* Ti$_{5}$Zn$_{6}$In (Immm, #71): r2SCAN average volume of titanium atoms by Bader partitioning 12.3 Å^3, average volume of zinc atoms by Bader partitioning 18.0 Å^3, average volume of indium atoms by Bader partitioning 20.3 Å^3
* C10H5FN2 (P-1): r2SCAN+rVV10 average volume of carbon atoms by Bader partitioning 10.1 Å^3, average volume of hydrogen atoms by Bader partitioning 5.9 Å^3, average volume of nitrogen atoms by Bader partitioning 22.1 Å^3, average volume of fluorine atoms by Bader partitioning 16.8 Å^3
* La$_{2}$MgCu$_{3}$Ge$_{4}$ (P$\bar{4}$m2, #115): r2SCAN average volume of lanthanum atoms by Bader partitioning 22.1 Å^3, average volume of magnesium atoms by Bader partitioning 6.2 Å^3, average volume of copper atoms by Bader partitioning 15.8 Å^3, average volume of germanium atoms by Bader partitioning 23.2 Å^3
* TlAlVF6 (Imma): r2SCAN+U average volume of thallium atoms by Bader partitioning 32.3 Å^3, average volume of aluminum atoms by Bader partitioning 3.0 Å^3, average volume of vanadium atoms by Bader partitioning 10.3 Å^3, average volume of fluorine atoms by Bader partitioning 13.8 Å^3
* C$_{16}$H$_{8}$I$_{2}$N$_{2}$O$_{2}$ (P2$_{1}$/c, #14): r2SCAN+rVV10 average volume of carbon atoms by Bader partitioning 9.7 Å^3, average volume of hydrogen atoms by Bader partitioning 5.5 Å^3, average volume of oxygen atoms by Bader partitioning 17.9 Å^3, average volume of nitrogen atoms by Bader partitioning 14.0 Å^3, average volume of iodine atoms by Bader partitioning 43.6 Å^3
* MgNiPdIn (F-43m): r2SCAN average volume of magnesium atoms by Bader partitioning 5.5 Å^3, average volume of nickel atoms by Bader partitioning 17.0 Å^3, average volume of palladium atoms by Bader partitioning 21.8 Å^3, average volume of indium atoms by Bader partitioning 17.9 Å^3
* Pd2RhS4 (Imma): r2SCAN average volume of palladium atoms by Bader partitioning 17.1 Å^3, average volume of rhodium atoms by Bader partitioning 13.8 Å^3, average volume of sulfur atoms by Bader partitioning 19.0 Å^3
* LiFe$_{3}$O$_{4}$ (P$\bar{1}$, #2): r2SCAN+U average volume of lithium atoms by Bader partitioning 2.9 Å^3, average volume of iron atoms by Bader partitioning 8.5 Å^3, average volume of oxygen atoms by Bader partitioning 11.9 Å^3
* CuC$_{3}$N$_{3}$H$_{4}$Cl (P$\bar{1}$, #2): r2SCAN+rVV10 average volume of copper atoms by Bader partitioning 13.5 Å^3, average volume of carbon atoms by Bader partitioning 8.4 Å^3, average volume of nitrogen atoms by Bader partitioning 11.9 Å^3, average volume of hydrogen atoms by Bader partitioning 5.4 Å^3, average volume of chlorine atoms by Bader partitioning 30.1 Å^3
* ZrVCu (Amm2, #38): r2SCAN average volume of zirconium atoms by Bader partitioning 16.1 Å^3, average volume of vanadium atoms by Bader partitioning 15.3 Å^3, average volume of copper atoms by Bader partitioning 16.8 Å^3
* BaMoON$_{2}$ (C222$_{1}$, #20): r2SCAN average volume of barium atoms by Bader partitioning 21.9 Å^3, average volume of molybdenum atoms by Bader partitioning 9.8 Å^3, average volume of oxygen atoms by Bader partitioning 12.8 Å^3, average volume of nitrogen atoms by Bader partitioning 13.6 Å^3
* Ag3Sn5P6 (I-43m): r2SCAN average volume of silver atoms by Bader partitioning 20.1 Å^3, average volume of tin atoms by Bader partitioning 22.9 Å^3, average volume of phosphorus atoms by Bader partitioning 25.2 Å^3
* magnesium hafnate (R3c, #161): r2SCAN average volume of magnesium atoms by Bader partitioning 4.7 Å^3, average volume of hafnium atoms by Bader partitioning 10.1 Å^3, average volume of oxygen atoms by Bader partitioning 14.0 Å^3
* Pr$_{4}$(SeO$_{3}$)$_{2}$(SeO$_{4}$)F$_{6}$ (C2/c, #15): r2SCAN average volume of praseodymium atoms by Bader partitioning 16.1 Å^3, average volume of selenium atoms by Bader partitioning 14.5 Å^3, average volume of oxygen atoms by Bader partitioning 15.0 Å^3, average volume of fluorine atoms by Bader partitioning 12.0 Å^3
* Ru$_{4}$Al$_{13}$ (C2/m, #12): r2SCAN average volume of ruthenium atoms by Bader partitioning 36.1 Å^3, average volume of aluminum atoms by Bader partitioning 8.7 Å^3
* ordered MgAuSb$_{0.5}$As$_{0.5}$ (Pm, #6): r2SCAN average volume of magnesium atoms by Bader partitioning 6.4 Å^3, average volume of gold atoms by Bader partitioning 29.4 Å^3, average volume of antimony atoms by Bader partitioning 30.3 Å^3, average volume of arsenic atoms by Bader partitioning 26.4 Å^3
* RhRuLaP2 (I-4m2, tetragonal): r2SCAN average volume of lanthanum atoms by Bader partitioning 21.9 Å^3, average volume of ruthenium atoms by Bader partitioning 16.1 Å^3, average volume of rhodium atoms by Bader partitioning 16.2 Å^3, average volume of phosphorus atoms by Bader partitioning 17.6 Å^3
* SrFeTeO6 (P-31c): r2SCAN+U average volume of strontium atoms by Bader partitioning 17.7 Å^3, average volume of iron atoms by Bader partitioning 7.0 Å^3, average volume of tellurium atoms by Bader partitioning 8.6 Å^3, average volume of oxygen atoms by Bader partitioning 15.1 Å^3
* Ti8PtAg3 (P4/mmm): r2SCAN average volume of titanium atoms by Bader partitioning 13.5 Å^3, average volume of platinum atoms by Bader partitioning 22.3 Å^3, average volume of silver atoms by Bader partitioning 22.2 Å^3
* SrCo2C2 (I4/mmm): r2SCAN average volume of strontium atoms by Bader partitioning 16.8 Å^3, average volume of cobalt atoms by Bader partitioning 9.6 Å^3, average volume of carbon atoms by Bader partitioning 12.6 Å^3
* ZnC4N6 (Pnma): r2SCAN+rVV10 average volume of zinc atoms by Bader partitioning 11.4 Å^3, average volume of carbon atoms by Bader partitioning 7.1 Å^3, average volume of nitrogen atoms by Bader partitioning 20.3 Å^3
* PtSeCl (P4$_{2}$/mmc, #131): r2SCAN average volume of platinum atoms by Bader partitioning 18.0 Å^3, average volume of selenium atoms by Bader partitioning 23.2 Å^3, average volume of chlorine atoms by Bader partitioning 28.9 Å^3
* CaAl$_{2}$(NH$_{2}$)$_{8}$ (Pc, #7): r2SCAN+rVV10 average volume of calcium atoms by Bader partitioning 12.8 Å^3, average volume of aluminum atoms by Bader partitioning 3.9 Å^3, average volume of nitrogen atoms by Bader partitioning 18.6 Å^3, average volume of hydrogen atoms by Bader partitioning 4.2 Å^3
* Ni$_{7}$Sn$_{2}$SiP$_{2}$ (I4/mmm, #139): r2SCAN average volume of nickel atoms by Bader partitioning 11.9 Å^3, average volume of tin atoms by Bader partitioning 20.5 Å^3, average volume of silicon atoms by Bader partitioning 11.1 Å^3, average volume of phosphorus atoms by Bader partitioning 17.6 Å^3
* La$_{2}$Ag$_{3}$Zn$_{4}$Ga (P$\bar{4}$m2, #115): r2SCAN average volume of lanthanum atoms by Bader partitioning 23.7 Å^3, average volume of silver atoms by Bader partitioning 23.1 Å^3, average volume of zinc atoms by Bader partitioning 17.5 Å^3, average volume of gallium atoms by Bader partitioning 20.3 Å^3
* Ti2Ag3 (P4/nmm): r2SCAN average volume of titanium atoms by Bader partitioning 12.7 Å^3, average volume of silver atoms by Bader partitioning 19.7 Å^3
* triiron tetraoxide (P2/m, #10): r2SCAN+U average volume of iron atoms by Bader partitioning 8.8 Å^3, average volume of oxygen atoms by Bader partitioning 12.4 Å^3
* EuCo$_{2}$Al$_{9}$ (P6/mmm, #191): r2SCAN average volume of europium atoms by Bader partitioning 22.5 Å^3, average volume of cobalt atoms by Bader partitioning 34.4 Å^3, average volume of aluminum atoms by Bader partitioning 12.7 Å^3
* EuZnCl4 (I41/a): r2SCAN+rVV10 average volume of europium atoms by Bader partitioning 19.7 Å^3, average volume of zinc atoms by Bader partitioning 11.7 Å^3, average volume of chlorine atoms by Bader partitioning 28.8 Å^3
* Ag$_{6}$(BO$_{4}$)(SO$_{4}$) (I4$_{1}$/amd, #141): r2SCAN average volume of silver atoms by Bader partitioning 16.8 Å^3, average volume of boron atoms by Bader partitioning 1.2 Å^3, average volume of sulfur atoms by Bader partitioning 3.4 Å^3, average volume of oxygen atoms by Bader partitioning 12.0 Å^3
* Ba$_{2}$HoReO$_{6}$ (Fm$\bar{3}$m, #225): r2SCAN average volume of barium atoms by Bader partitioning 22.5 Å^3, average volume of holmium atoms by Bader partitioning 12.4 Å^3, average volume of rhenium atoms by Bader partitioning 10.0 Å^3, average volume of oxygen atoms by Bader partitioning 13.1 Å^3
* Rb$_{2}$UO$_{2}$Cl$_{4}$·2H$_{2}$O (P$\bar{1}$, #2): r2SCAN average volume of rubidium atoms by Bader partitioning 27.1 Å^3, average volume of uranium atoms by Bader partitioning 16.1 Å^3, average volume of oxygen atoms by Bader partitioning 19.3 Å^3, average volume of hydrogen atoms by Bader partitioning 2.7 Å^3, average volume of chlorine atoms by Bader partitioning 35.2 Å^3